zincblende InP [F4̄3m], boron interstitial (Bᵢ), defect charge +1, concentration 1e20 cm⁻³, carrier-phonon scattering not included; r2SCAN + T-matrix and Boltzmann transport (remark: this method missed its lab check on dopants that give free carriers; the defect's scattering is probably a little low); mean phonon scattering rate at 0.5 THz due solely to defect-induced IFC changes: 0.088 ns⁻¹; mean phonon scattering rate at 1 THz due solely to defect-induced IFC changes: 4.4 ns⁻¹; mean phonon scattering rate at 1.5 THz due solely to defect-induced IFC changes: 90 ns⁻¹; mean phonon scattering rate at 2 THz due solely to defect-induced IFC changes: 49 ns⁻¹; mean phonon scattering rate at 3 THz due solely to defect-induced IFC changes: 36 ns⁻¹
4H-SiC, hydrogen interstitial (Hᵢ), 4H structure, charge state +1, electron-phonon scattering not included, defect density 1e20 cm^-3; PBEsol (partly with r2SCAN force constants) + T-matrix and Boltzmann transport (remark: the same calculation in r2SCAN missed its lab check on dopants that give free carriers; the defect's scattering is probably a little low; rough, as an atom is too loosely held to be harmonic; rough, as it relaxed to another structure than r2SCAN's; that move may be an artifact of one k-point; rough, as its distortion may be an artifact of one k-point); mean phonon scattering rate at 2 THz due solely to defect-induced IFC changes: 0.038 ns⁻¹; mean phonon scattering rate at 3 THz due solely to defect-induced IFC changes: 0.23 ns⁻¹; mean phonon scattering rate at 4 THz due solely to defect-induced IFC changes: 1.0 ns⁻¹; mean phonon scattering rate at 6 THz due solely to defect-induced IFC changes: 33 ns⁻¹; mean phonon scattering rate at 8 THz due solely to defect-induced IFC changes: 57 ns⁻¹; mean phonon scattering rate at 12 THz due solely to defect-induced IFC changes: 58 ns⁻¹
zinc-blende GeSi [F-43m], Au on Si's site, ordered model, charge -1, no free-carrier scattering, 1e20 defects/cm³; HSE06 (partly with r2SCAN force constants) + T-matrix and Boltzmann transport (remark: the same calculation in r2SCAN missed its lab check on dopants that give free carriers; rough, as its electronic state depends on the k-points; the real, disordered material conducts heat much less well; the force constants are rough); mean phonon scattering rate at 0.5 THz due solely to defect-induced IFC changes: 0.13 ns⁻¹; mean phonon scattering rate at 1 THz due solely to defect-induced IFC changes: 3.0 ns⁻¹; mean phonon scattering rate at 1.5 THz due solely to defect-induced IFC changes: 38 ns⁻¹; mean phonon scattering rate at 2 THz due solely to defect-induced IFC changes: 200 ns⁻¹; mean phonon scattering rate at 3 THz due solely to defect-induced IFC changes: 110 ns⁻¹; mean phonon scattering rate at 4 THz due solely to defect-induced IFC changes: 78 ns⁻¹
diamond-cubic Ge [Fd3̄m], lithium substitutional (Li(Ge)), 1 × 10^20 defects per cm^3, each with charge -1 and 2 unpaired electrons, no phonon scattering by free carriers; PBEsol (partly with r2SCAN force constants) + T-matrix and Boltzmann transport (remark: the same calculation in r2SCAN missed its lab check on dopants that give free carriers; leaves out scattering by the defect's spin or reorientation; rough, as its electronic state depends on the k-points; the host's gap nearly or wholly closes in this functional; rough, as an atom is too loosely held to be harmonic); mean phonon scattering rate at 0.5 THz due solely to defect-induced IFC changes: 0.58 ns⁻¹; mean phonon scattering rate at 1 THz due solely to defect-induced IFC changes: 230 ns⁻¹; mean phonon scattering rate at 1.5 THz due solely to defect-induced IFC changes: 130 ns⁻¹; mean phonon scattering rate at 2 THz due solely to defect-induced IFC changes: 92 ns⁻¹; mean phonon scattering rate at 3 THz due solely to defect-induced IFC changes: 87 ns⁻¹; mean phonon scattering rate at 4 THz due solely to defect-induced IFC changes: 160 ns⁻¹
corundum (Al₂O₃), palladium incorporated on the aluminum sublattice (Pd(Al)), defect charge +1, concentration 1e20 cm⁻³, carrier-phonon scattering not included; PBEsol (partly with r2SCAN force constants) + T-matrix and Boltzmann transport (remark: the same calculation in r2SCAN missed its lab check on dopants that give free carriers; the defect's scattering is probably a little low); mean phonon scattering rate at 2 THz due solely to defect-induced IFC changes: 0.22 ns⁻¹; mean phonon scattering rate at 3 THz due solely to defect-induced IFC changes: 1.2 ns⁻¹; mean phonon scattering rate at 4 THz due solely to defect-induced IFC changes: 3.7 ns⁻¹; mean phonon scattering rate at 6 THz due solely to defect-induced IFC changes: 19 ns⁻¹; mean phonon scattering rate at 8 THz due solely to defect-induced IFC changes: 34 ns⁻¹; mean phonon scattering rate at 12 THz due solely to defect-induced IFC changes: 85 ns⁻¹
C [Fd3̄m], fluorine substitutional (F(C)), charge 0, 1 unpaired e⁻, defect conc. 1E20/cm³; PBEsol (partly with r2SCAN force constants) + T-matrix and Boltzmann transport (remark: the same calculation in r2SCAN missed its lab check; leaves out scattering by the defect's spin or reorientation; from a small supercell, whose images affect the defect strongly); mean phonon scattering rate at 4 THz due solely to defect-induced IFC changes: 0.65 ns⁻¹; mean phonon scattering rate at 6 THz due solely to defect-induced IFC changes: 4.2 ns⁻¹; mean phonon scattering rate at 8 THz due solely to defect-induced IFC changes: 24 ns⁻¹; mean phonon scattering rate at 12 THz due solely to defect-induced IFC changes: 200 ns⁻¹; mean phonon scattering rate at 16 THz due solely to defect-induced IFC changes: 140 ns⁻¹; mean phonon scattering rate at 24 THz due solely to defect-induced IFC changes: 120 ns⁻¹
c-boron monoarsenide, Zn-for-B substitution, 1E20 defects/cc, defect charge -1, free-carrier scattering off; HSE06 (partly with r2SCAN force constants) + T-matrix and Boltzmann transport (remark: the same calculation in r2SCAN missed its lab check on dopants that give free carriers); mean phonon scattering rate at 1.5 THz due solely to defect-induced IFC changes: 0.16 ns⁻¹; mean phonon scattering rate at 2 THz due solely to defect-induced IFC changes: 0.54 ns⁻¹; mean phonon scattering rate at 3 THz due solely to defect-induced IFC changes: 4.1 ns⁻¹; mean phonon scattering rate at 4 THz due solely to defect-induced IFC changes: 55 ns⁻¹; mean phonon scattering rate at 6 THz due solely to defect-induced IFC changes: 60 ns⁻¹; mean phonon scattering rate at 8 THz due solely to defect-induced IFC changes: 29 ns⁻¹
ZnInGaO₄ [R3m], silicon incorporated on the zinc sublattice (Si(Zn)), ordered model, q = +2, n_def = 1×10²⁰ cm⁻³, without phonon-carrier scattering; HSE06 (partly with r2SCAN force constants) + T-matrix and Boltzmann transport (remark: the same calculation in r2SCAN missed its lab check on dopants that give free carriers; the defect's scattering is probably a little low; the real, disordered material conducts heat much less well); mean phonon scattering rate at 0.5 THz due solely to defect-induced IFC changes: 0.18 ns⁻¹; mean phonon scattering rate at 1 THz due solely to defect-induced IFC changes: 4.1 ns⁻¹; mean phonon scattering rate at 1.5 THz due solely to defect-induced IFC changes: 43 ns⁻¹; mean phonon scattering rate at 2 THz due solely to defect-induced IFC changes: 190 ns⁻¹; mean phonon scattering rate at 3 THz due solely to defect-induced IFC changes: 69 ns⁻¹; mean phonon scattering rate at 4 THz due solely to defect-induced IFC changes: 86 ns⁻¹
α-Ga2O3 [R-3c], Ti on Ga's site, charge +1, no free-carrier scattering, 1e20 defects/cm³; HSE06 (partly with r2SCAN force constants) + T-matrix and Boltzmann transport (remark: the same calculation in r2SCAN missed its lab check on dopants that give free carriers; the defect's scattering is probably a little low); mean phonon scattering rate at 1.5 THz due solely to defect-induced IFC changes: 0.25 ns⁻¹; mean phonon scattering rate at 2 THz due solely to defect-induced IFC changes: 1.1 ns⁻¹; mean phonon scattering rate at 3 THz due solely to defect-induced IFC changes: 12 ns⁻¹; mean phonon scattering rate at 4 THz due solely to defect-induced IFC changes: 37 ns⁻¹; mean phonon scattering rate at 6 THz due solely to defect-induced IFC changes: 26 ns⁻¹; mean phonon scattering rate at 8 THz due solely to defect-induced IFC changes: 66 ns⁻¹
diamond cubic Si, silver interstitial (Agᵢ), defect charge +1, concentration 1e20 cm⁻³, carrier-phonon scattering not included; HSE06 (partly with r2SCAN force constants) + T-matrix and Boltzmann transport (remark: the same calculation in r2SCAN missed its lab check on dopants that give free carriers); mean phonon scattering rate at 1 THz due solely to defect-induced IFC changes: 0.032 ns⁻¹; mean phonon scattering rate at 1.5 THz due solely to defect-induced IFC changes: 0.17 ns⁻¹; mean phonon scattering rate at 2 THz due solely to defect-induced IFC changes: 0.63 ns⁻¹; mean phonon scattering rate at 3 THz due solely to defect-induced IFC changes: 7.3 ns⁻¹; mean phonon scattering rate at 4 THz due solely to defect-induced IFC changes: 44 ns⁻¹; mean phonon scattering rate at 6 THz due solely to defect-induced IFC changes: 47 ns⁻¹
wurtzite BeO [P6₃mc], antimony incorporated on the beryllium sublattice (Sb(Be)), defect charge +1, concentration 1e20 cm⁻³, carrier-phonon scattering not included; r2SCAN + T-matrix and Boltzmann transport (remark: this method missed its lab check on dopants that give free carriers; the defect's scattering is probably a little low); mean phonon scattering rate at 3 THz due solely to defect-induced IFC changes: 940 ns⁻¹; mean phonon scattering rate at 4 THz due solely to defect-induced IFC changes: 190 ns⁻¹; mean phonon scattering rate at 6 THz due solely to defect-induced IFC changes: 190 ns⁻¹; mean phonon scattering rate at 8 THz due solely to defect-induced IFC changes: 110 ns⁻¹; mean phonon scattering rate at 12 THz due solely to defect-induced IFC changes: 130 ns⁻¹; mean phonon scattering rate at 16 THz due solely to defect-induced IFC changes: 160 ns⁻¹
zincblende AlAs, silicon incorporated on the aluminum sublattice (Si(Al)), defect charge +1, concentration 1e20 cm⁻³, carrier-phonon scattering not included; HSE06 (partly with r2SCAN force constants) + T-matrix and Boltzmann transport (remark: the same calculation in r2SCAN missed its lab check on dopants that give free carriers; the defect's scattering is probably a little low); mean phonon scattering rate at 0.5 THz due solely to defect-induced IFC changes: 0.0019 ns⁻¹; mean phonon scattering rate at 1 THz due solely to defect-induced IFC changes: 0.034 ns⁻¹; mean phonon scattering rate at 1.5 THz due solely to defect-induced IFC changes: 0.23 ns⁻¹; mean phonon scattering rate at 2 THz due solely to defect-induced IFC changes: 1.4 ns⁻¹; mean phonon scattering rate at 3 THz due solely to defect-induced IFC changes: 18 ns⁻¹; mean phonon scattering rate at 4 THz due solely to defect-induced IFC changes: 22 ns⁻¹